Ni4O8Sr in R-3m, rhombohedral / r2SCAN+DMFT at 600 K, paramagnetic / highest DMFT-calculated instantaneous local moment along the quantization axis: 1.84 Bohr magnetons / largest dynamically screened local magnetic moment along a single axis in the paramagnetic phase (DMFT): 1.80 Bohr magnetons
CoGa2O4 in Fd-3m / PBEsol+DMFT at 600 K, paramagnetic / highest DMFT-calculated instantaneous local moment along the quantization axis: 2.90 Bohr magnetons / largest dynamically screened local magnetic moment along a single axis in the paramagnetic phase (DMFT): 2.87 Bohr magnetons / DMFT band gap in the paramagnetic phase: 3.95 eV; vs observed: optical gap = 3.55 eV (spinel, single crystal, ellipsometry)
F6MnNb in Fm-3m, cubic / r2SCAN+DMFT at 600 K, paramagnetic / highest DMFT-calculated instantaneous local moment along the quantization axis: 4.93 Bohr magnetons / largest dynamically screened local magnetic moment along a single axis in the paramagnetic phase (DMFT): 4.92 Bohr magnetons / DMFT band gap in the paramagnetic phase: 1.21 eV
NiO6V2 in P-1, triclinic / r2SCAN+DMFT at 600 K, paramagnetic / highest DMFT-calculated instantaneous local moment along the quantization axis: 1.87 Bohr magnetons / largest dynamically screened local magnetic moment along a single axis in the paramagnetic phase (DMFT): 1.81 Bohr magnetons / DMFT band gap in the paramagnetic phase: 2.6 eV